Computed values

Calculations on neutral H at an interstitial site in ThIrSi₃ in I4mm, tetragonal (25-atom simulation cell) with DFT-PBEsol yield an electronic DOS in a window of about ±0.4 eV centered on the Fermi energy of 0.387 states/eV per atom. Calculations on Pt₂In₃ in P3̄m1, trigonal with DFT-r2SCAN yield an electronic DOS in a window of about ±0.4 eV centered on the Fermi energy of 0.232 states/eV per atom. With DFT-HSE06, we obtain for a neutral Co-site vacancy in CaCo₃B₂ in P6/mmm, hexagonal (36-atom simulation cell) an electronic DOS in a window of about ±0.4 eV centered on the Fermi energy of 0.182 states/eV per atom. Calculations on a neutral Zr-on-In antisite defect in ZrTiPdIn in P4mm, tetragonal (32-atom simulation cell) with r²SCAN+D3(BJ) yield an electronic DOS in a window of about ±0.4 eV centered on the Fermi energy of 0.997 states/eV per atom. Calculations on a neutral Ni-on-Si antisite defect (next to 3 Si and 4 Ti) in TiNiSi₄ in C2/m, monoclinic (36-atom simulation cell) with HSEsol yield an electronic DOS in a window of about ±0.4 eV centered on the Fermi energy of 0.286 states/eV per atom. Calculations on neutral Cu at an interstitial site in TaWSSe₃ in P3̄m1, trigonal (36-atom simulation cell) with optB88-vdW yield an electronic DOS in a window of about ±0.4 eV centered on the Fermi energy of 0.408 states/eV per atom. With HLE17, we obtain for a neutral Ba-site vacancy in BaYCu₂Ge₂ in P3̄m1, trigonal (24-atom simulation cell) an electronic DOS in a window of about ±0.4 eV centered on the Fermi energy of 0.505 states/eV per atom. Calculations on a neutral S vacancy (site 2 of 6) in Pt4S6SeTe in P3m1 (36-atom cell) with DFT (LDA) yield an electronic DOS in a window of about ±0.4 eV centered on the Fermi energy of 0.245 states/eV per atom. Calculations on Mn3V2PtC2 in Cm with r²SCAN+rVV10 (remark: doubtful) yield an electronic DOS in a window of about ±0.4 eV centered on the Fermi energy of 0.612 states/eV per atom, a spin polarization near the Fermi level of 5.93 % and a maximum spin magnetic moment on a single atom of 2.625 Bohr magnetons. With DFT (LDA), we obtain for Pb incorporated on the Ti sublattice (site 3 of 3) in Zr₂Ti₅N₇ in R3̄m, rhombohedral (20% Pb doping) an electronic DOS in a window of about ±0.4 eV centered on the Fermi energy of 0.299 states/eV per atom. Calculations on Ta incorporated on the Zr sublattice in ordered Zr₀.₅Ti₀.₅IrCoZn in P4̄m2, tetragonal (site fraction 1/4) with DFT-PBEsol yield an electronic DOS in a window of about ±0.4 eV centered on the Fermi energy of 0.459 states/eV per atom. With DFT-PBEsol, we obtain for ScZr₆N₈ in Fm3̄m, cubic (remark: doubtful) an electronic DOS in a window of about ±0.4 eV centered on the Fermi energy of 0.172 states/eV per atom. With DFT-PBEsol, we obtain for Ti₆PdSb in Pm3̄, cubic an electronic DOS in a window of about ±0.4 eV centered on the Fermi energy of 1.140 states/eV per atom. Calculations on Y₃Pt₂Au₃ in P31m, trigonal with OFR2 yield an electronic DOS in a window of about ±0.4 eV centered on the Fermi energy of 0.551 states/eV per atom. With DFT-PBEsol, we obtain for a neutral Mg-on-Ti antisite defect in MgTi₄O₈ in I4̄m2, tetragonal (26-atom simulation cell) an electronic DOS in a window of about ±0.4 eV centered on the Fermi energy of 0.279 states/eV per atom. With r²SCAN+SOC, we obtain for Hf incorporated on the Zr sublattice in ScZr₂Al in P4/mmm, tetragonal (25% Hf doping) an electronic DOS in a window of about ±0.4 eV centered on the Fermi energy of 0.951 states/eV per atom. Calculations on a neutral Pd-site vacancy in ScPdGa₄ in P2₁/m, monoclinic (24-atom simulation cell) with N12 yield an electronic DOS in a window of about ±0.4 eV centered on the Fermi energy of 0.361 states/eV per atom. Calculations on a neutral Ga-site vacancy (5-fold site) in Sc₃Cu₆Ga₅ in C2/m, monoclinic (28-atom simulation cell) with DFT-PBEsol yield an electronic DOS in a window of about ±0.4 eV centered on the Fermi energy of 0.517 states/eV per atom. With DFT-PBEsol, we obtain for N substituting for O (site 1 of 3) in Sr3V2O5H2 in Immm (5% N) (remark: not the ground state) an electronic DOS in a window of about ±0.4 eV centered on the Fermi energy of 0.384 states/eV per atom, a spin polarization near the Fermi level of 39.25 %, a net spin magnetic moment per cell of 10.57 Bohr magnetons and a maximum spin magnetic moment on a single atom of 1.228 Bohr magnetons. With DFT-r2SCAN, we obtain for Cu2ZnAlSe4 in I-42m an electronic DOS in a window of about ±0.4 eV centered on the Fermi energy of 0.503 states/eV per atom. With DFT-HSE06, we obtain for a neutral Ta-site vacancy in ordered Ta₀.₅Nb₀.₅C in P4/nmm, tetragonal (32-atom simulation cell) an electronic DOS in a window of about ±0.4 eV centered on the Fermi energy of 0.260 states/eV per atom. Calculations on HfTa₄Si₃ in I4/mcm, tetragonal with HSE12s yield an electronic DOS in a window of about ±0.4 eV centered on the Fermi energy of 0.490 states/eV per atom. With DFT-r2SCAN, we obtain for Co₃Ni₃Si₄ in Pmm2, orthorhombic an electronic DOS in a window of about ±0.4 eV centered on the Fermi energy of 0.543 states/eV per atom, a spin polarization near the Fermi level of -22.20 % and a maximum spin magnetic moment on a single atom of 1.318 Bohr magnetons. Calculations on a neutral Zr-site vacancy (next to 8 In, 1 Mg and 3 Zr) in MgZr₅In₆ in P1̄, triclinic (24-atom simulation cell) with DFT-PBEsol yield an electronic DOS in a window of about ±0.4 eV centered on the Fermi energy of 0.598 states/eV per atom.